Calculated properties

compound, space group, system, functional, result
Ta4W3Mo, Pmmm, "Nb substituting for Ta (next to 4 Mo and 4 W), 1 in 16", SevenNet-0 (machine-learned potential), substitution energy E_sub 0.06 eV
ordered Sr0.5Ca0.5ZnSi, "P-3m1, #164", "neutral point defect Zn_Si, 24-atom cell", r2SCAN meta-GGA, mean radial displacement of the defect's first coordination shell (positive outward) 0.024 Å; maximum atomic displacement in the host lattice 0.062 Å
Hf2FeNi6, "C2/m, #12", -, MACE-MPA-0 (machine-learned potential), cell volume per atom 13.0 Å^3/atom
Pd6NiAl2, "Fmmm, #69", -, DFT (PBEsol), K0 189 GPa